Simulation summary

With GGA-PBE, we obtain for ZrSiO4 in No. 109 (remark: doubtful: it includes the strain energy of another functional's geometry) a formation energy of -2.77 eV per atom. In experiments on ZrSiO4 (zircon, I41/amd), the formation enthalpy is -486 kcal/mol (298 K).
With GGA-PBE, we obtain for CoNiGeSi in No. 47 (remark: doubtful: it includes the strain energy of another functional's geometry) a formation energy of -0.09 eV per atom.
With GGA-PBEsol, we obtain for Sb2RuFeO6 in No. 146 a formation energy of -1.12 eV per atom.
Calculations on TiNbVN3 in No. 187 (P-6m2 atomic arrangement with 0% mixed pairs) with MS2 (remark: doubtful: it includes the strain energy of another functional's geometry) yield a formation energy of -1.25 eV per atom.
With r2SCAN+SOC, we obtain for Zr2Ta3N5 in R-3m (remark: doubtful: it includes the strain energy of another functional's geometry) a formation energy of -1.35 eV per atom.
Calculations on Ta2NbVO10 in No. 6 with GGA-PBE yield a formation energy of -2.64 eV per atom.
With GGA-PBEsol, we obtain for Mn6ZnAlC2 in No. 123 a formation energy of -0.15 eV per atom.
Calculations on Ga5PAs3Sb in No. 8 with r²SCAN yield a formation energy of -0.40 eV per atom.
Calculations on Ca2ZrTiO6 in P4mm with r²SCAN (remark: doubtful: it includes the strain energy of another functional's geometry) yield a formation energy of -3.45 eV per atom.
With PBE+U, we obtain for KLi2FeO3 in No. 63 a formation energy of -1.87 eV per atom.
With SevenNet-l3i5 (machine-learned potential), we obtain for InGa5As5Sb in No. 156 a formation energy of -0.26 eV per atom.
With GGA-PBEsol, we obtain for Cs4PCl in No. 187 a formation energy of -0.75 eV per atom.